Calculated properties

Within r2SCAN+D3(BJ), α-AuO2F6 (at p = 1.5 GPa) is found to have a longest O bond length in the first coordination shell of 1.164 Å and a dilatation ΔV/V of -5.051 %.
In3P2As in I-4m2 was studied in DFT-PBE, where its formation energy equals -0.23 eV/atom.